According to DD-PBE0 on HSE06 geometries, Co_Ti in tetragonal SrTiO3 in No. 140 (charge -1, spin 2, about C1 symmetry) (remark: the ground state is unsure; some of the distortion may be the host's own) has a total cobalt spin population of 3.12 electrons, a total oxygen spin population of 0.80 electrons, a total strontium spin population of -0.01 electrons and a total titanium spin population of 0.09 electrons.